First-principles data

With HSE06, we obtain for a boron–titanium defect pair (B_Si–Ti_Si) in beta-Si₃N₄ (charge 0, spin 1/2, about Cs symmetry, nucleus: B with 4 N at 1.57 to 1.63 Å, part of the defect, 1.63 Å from the atom with the most spin) (remark: in a test radical the isotropic part was over 25% off the all-electron value) a smallest-magnitude ¹¹B A-tensor principal component of -12.6 MHz, an intermediate-magnitude principal value of A(¹¹B) of -17.9 MHz, a ¹¹B hyperfine tensor eigenvalue of largest magnitude of -19.2 MHz and a core-polarization correction to the ¹¹B Fermi-contact hyperfine coupling of 1.80 MHz. Calculations on a magnesium atom occupying a boron lattice site (Mg_B) in BN [F4̄3m] (charge +1, spin 1, about C3v symmetry, nucleus: B with 4 N at 1.53 to 1.57 Å, 1.53 Å from the atom with the most spin, mean of 6 alike) with HSE06 (remark: probably depends on the cell's size; in a test radical the isotropic part was over 25% off the all-electron value) yield a smallest-magnitude ¹¹B A-tensor principal component of -5.61 MHz, an intermediate-magnitude principal value of A(¹¹B) of -7.30 MHz, a ¹¹B hyperfine tensor eigenvalue of largest magnitude of -8.42 MHz and a core-polarization correction to the ¹¹B Fermi-contact hyperfine coupling of 0.14 MHz. With HSE06, we obtain for an aluminum–boron defect pair (Al_C–B_C) in diamond (C) (charge +1, spin 1/2, about Cs symmetry, nucleus: B with 3 C at 1.53 Å and 1 Al at 1.92 Å, part of the defect, 3.13 Å from the atom with the most spin) (remark: probably depends on the cell's size; in a test radical the isotropic part was over 25% off the all-electron value) a smallest-magnitude ¹¹B A-tensor principal component of -2.59 MHz, an intermediate-magnitude principal value of A(¹¹B) of -4.78 MHz, a ¹¹B hyperfine tensor eigenvalue of largest magnitude of -5.44 MHz and a core-polarization correction to the ¹¹B Fermi-contact hyperfine coupling of -1.19 MHz.